DFT results

Task: estimate the PBEsol result for BaIrO3 (barium iridium oxide) [P6_3mc].
Answer: near-Fermi-level density of states (DOS, window half-width ≈ 0.4 eV) 0.453 states/eV per atom